First-principles data

crystal & space group & case & theory & remark & result \\
\hline
ZrAgScSe$_4$ & Imma & neutral vacant scandium site, 28-atom host supercell, chemical potentials taken from the elemental phases & vdW-DF-cx & doubtful: it includes the strain energy of another functional's geometry & defect formation energy 6.4 eV \\
Co$_7$InMn$_4$Si$_4$ & Amm2 & middle pair & PBEsol & - & density of electronic states g(E) within roughly 0.4 eV on either side of the Fermi level 0.438 states/eV per atom; spin polarisation near the Fermi level 15.98 %; total magnetic moment per cell 40 μ_B; largest on-site spin moment 3.051 μ_B \\
PtZr$_2$HfTe$_8$ & P3m1 & bismuth dopant on a tellurium site (site 3 of 8), 1 in every 32 substituted & r2SCAN+D3(BJ)+SOC & doubtful: it includes the strain energy of another functional's geometry & substitution energy E$_{sub}$ 1.6 eV \\
Hg$_3$Cd$_3$S$_4$Se$_2$ & P3m1 & - & r2SCANh & - & calculated gap between the highest occupied and lowest unoccupied levels 0.690 eV \\